DFT results

1. ZnMg₂Sb₂ [#156], cadmium replacing zinc, 1 of 9 replaced: DFT (LDA) (remark: doubtful: it includes the strain energy of another functional's geometry) substitutional energy -0.1 eV
2. SnIn₃Au₃ [#148]: DFT-r2SCAN lattice parameter a 8.214 Å, unit-cell edge length c 17.39 Å
3. Ge5Te6 [C2/m], neutral H interstitial, 33-atom cell: DFT-HSE06 electronic DOS in a window of about ±0.4 eV centered on the Fermi energy 0.339 states/eV per atom
4. indium orthoniobate [#30], neutral niobium interstitial, 24-atom supercell, elemental reference states: DFT (LDA) (remark: doubtful: it includes the strain energy of another functional's geometry) E_form 1.8 eV
5. MnCr₂V(100) surface [#139], d_slab = 8.0 Å: DFT-HSE06 electronic DOS in a window of about ±0.2 eV centered on the Fermi energy 0.489 states/eV per atom
6. magnesium orthogermanate [#227], hydrogen replacing oxygen, 1 of 32 replaced: DFT-HSE06 calculated widest band gap in the vicinity of the Fermi level 2.796 eV, calculated ε(lowest unoccupied) − ε(highest occupied) 1.858 eV, total magnetization of the cell 1 Bohr magnetons, maximum atom-resolved spin moment 0.166 Bohr magnetons; vs experiment: Mg2GeO4 (spinel, Fd-3m): optical gap 5.1 eV (film, spectroscopic ellipsometry)
7. Sn₅S₆ [#12]: DFT-r2SCAN volume per atom 27 Å^3/atom
8. Y2Rh3Au [R-3m], Pd substituting for Au, 1 in 4: DFT-PBEsol electronic DOS in a window of about ±0.4 eV centered on the Fermi energy 0.774 states/eV per atom